Simulation summary

Q: What does DFT-r2SCAN give for Mg₃N₂ (Amm2)?
A: The volumetric mass density is 2.37 g/cm³ and the cohesive energy of the solid is 3.72 eV/atom.
As measured, Mg3N2 (Ia-3) has a cohesive energy of 442.96 kcal/mol (enthalpy of atomisation at 298.15 K). As measured, Mg3N2 (Mn2O3 type, Ia-3) has a density of 2.712 g/cm³.

Q: What does DFT-r2SCAN give for Sc₂Zr₅O₁₃ (R3)?
A: The volumetric mass density is 5.45 g/cm³, the energy above the convex hull of competing phases is 38 meV/atom and the cohesive energy of the solid is 7.40 eV/atom.
Experiment gives Sc2Zr5O13 (R-3) a density of 5420 kg/m³.

Task: estimate the r2SCAN+rVV10 result for Zn₂AsI (Pna2₁).
Answer: volumetric mass density 5.15 g/cm³, energy above the convex hull of competing phases 5 meV/atom and cohesive energy of the solid 2.35 eV/atom

Task: estimate the DFT-r2SCAN result for type-II clathrate Si.
Answer: volumetric mass density 2.00 g/cm³, energy above the convex hull of competing phases 82 meV/atom and cohesive energy of the solid 4.59 eV/atom
In experiments on Si (cubic, Fd-3m), the density is 2.33 g/cm³ (298 K). In experiments on Si (diamond, Fd-3m), the cohesive energy is 4.55 eV per atom.

Task: estimate the DFT-r2SCAN result for Zr₃Ge₂AsSeS₂ (P4̄m2).
Answer: volumetric mass density 6.34 g/cm³, energy above the convex hull of competing phases 38 meV/atom, cohesive energy of the solid 5.27 eV/atom and DOS(E_F) 0.25 per eV per atom

Task: estimate the DFT-PBEsol result for GeWO₄ (P2₁/c).
Answer: volumetric mass density 6.63 g/cm³ and energy above the convex hull of competing phases 83 meV/atom

Task: estimate the DFT-HSE06 result for Tm2Hf2O7 (Ama2).
Answer: volumetric mass density 9.71 g/cm³ and energy above the convex hull of competing phases 50 meV/atom

Q: What does DFT-r2SCAN give for Li₃Nb₁₆O₃₂ (P1̄)?
A: The volumetric mass density is 5.83 g/cm³, the energy above the convex hull of competing phases is 75 meV/atom, the cohesive energy of the solid is 6.57 eV/atom and the DOS(E_F) is 0.29 per eV per atom.

Q: What does DFT-r2SCAN give for YCu4Be (P-6m2)?
A: The volumetric mass density is 6.95 g/cm³, the cohesive energy of the solid is 4.08 eV/atom and the DOS(E_F) is 0.569 per eV per atom.

Q: What does DFT-r2SCAN give for Na₁₄Tl (P4₂/mnm)?
A: The volumetric mass density is 1.64 g/cm³, the energy above the convex hull of competing phases is 10 meV/atom, the cohesive energy of the solid is 1.16 eV/atom and the DOS(E_F) is 0.45 per eV per atom.

Task: estimate the r2SCAN+rVV10 result for HgGaS₂Cl (I4̄2d).
Answer: volumetric mass density 5.16 g/cm³, energy above the convex hull of competing phases 63 meV/atom and cohesive energy of the solid 2.92 eV/atom

Task: estimate the DFT-r2SCAN result for La₃ThNb₈Al₁₆ (P4/mmm).
Answer: volumetric mass density 5.59 g/cm³, cohesive energy of the solid 4.93 eV/atom and DOS(E_F) 0.721 per eV per atom

Q: What does r2SCAN+rVV10 give for LiMg₂InO₄ (I4̄m2)?
A: The volumetric mass density is 4.94 g/cm³ and the cohesive energy of the solid is 4.88 eV/atom.

Q: What does DFT-PBEsol give for LuAl26B54 (P6/mmm)?
A: The volumetric mass density is 3.49 g/cm³, the energy above the convex hull of competing phases is 17 meV/atom and the DOS(E_F) is 0.13 per eV per atom.

Task: estimate the DFT-r2SCAN result for Sr₃Ni₃GeP₂ (Cmc2₁).
Answer: volumetric mass density 4.98 g/cm³, energy above the convex hull of competing phases 5 meV/atom, cohesive energy of the solid 4.18 eV/atom and DOS(E_F) 0.43 per eV per atom

Q: What does r2SCAN+U give for NiRe₂O₈ (P2₁3)?
A: The volumetric mass density is 5.18 g/cm³ and the energy above the convex hull of competing phases is 13 meV/atom.